First-principles data

compound; symmetry; functional; remark; highest Γ-point phonon frequency [1/cm]
Sn3NO4F3; R3; DFT (r2SCAN); without LO-TO splitting; 1355